| Crystal | Case | Theory | Remark | Energy of the heaped or upright form less the flat-lying form [eV] |
|---|---|---|---|---|
| W_5/NH-TiN(111) (full NH layer on the next N sites) | no reaction with the surface | RPBE | the same calculation in r2SCAN+rVV10 missed its lab check; rests on an intact structure that is metastable against reacting with the surface; an idealized termination | -4.83 |
| Co_5 cluster supported on a WSe2 monolayer | no reaction with the surface | rev-vdW-DF2 | the same calculation in r2SCAN+rVV10 missed its lab check; rests on an intact structure that is metastable against reacting with the surface | -0.88 |
| Mo_6 cluster on the bare buckled-dimer Si(100) surface in its p(2×2) cell | no reaction with the surface | r2SCAN+rVV10 | this method missed its lab check; an atom lies within the surface; may include a change of the surface itself; rests on an intact structure that is metastable against reacting with the surface; the flat form isn't level | -0.07 |
| 4-atom Sb cluster on a free-standing MoS2 monolayer with 1/16 of the top-layer S atoms removed | no reaction with the surface | HSE06+D3(BJ)//r2SCAN+rVV10 | the same calculation in r2SCAN+rVV10 missed its lab check; the flat form isn't level | -2.95 |
| adsorbed manganese cluster of 5 atoms on clean distorted cubic TaN(100) | no reaction with the surface | GGA-PBEsol | the same calculation in r2SCAN+rVV10 missed its lab check; a soft, vacancy-free slab, unlike the real crystal | -0.65 |
| 5-atom W cluster on the bare AlN(10-10) surface | no reaction with the surface | rev-vdW-DF2 | the same calculation in r2SCAN+rVV10 missed its lab check; a larger cell may hold a lower, longer shape | 0.58 |
| a 4-atom Ir cluster on α-cristobalite SiO2(101) with 4.9 Cl per nm² | unreacted with the surface | HSE06+D3(BJ)//r2SCAN+rVV10 | the same calculation in r2SCAN+rVV10 missed its lab check; a much lower form may have been missed; rests on an intact structure that is metastable against reacting with the surface; the flat form may be barely stable, or a saddle; the heaped form may be barely stable, or a saddle | -1.33 |
| Co_5/graphene | no reaction with the surface | r2SCAN+rVV10 | this method missed its lab check | -1.43 |
| Sn_5 cluster on the clean α-Al2O3(0001) surface | no reaction with the surface | r2SCAN+rVV10 | this method missed its lab check; the flat form isn't level | 0.06 |
| supported cluster of 3 rhodium atoms on bare β-Si3N4(0001) | no reaction with the surface | rev-vdW-DF2 | the same calculation in r2SCAN+rVV10 missed its lab check; an atom lies within the surface; the surface is metastable, as it has a lower form | 1.69 |